formula & space group & method & distance to the next valence band of its spin [eV] \\
\hline
LiMnP3O9 & P212121 & r2SCAN+U & 0.00 \\
Gd6CoCl10 & P-1 & r2SCAN+rVV10 & 0.06 \\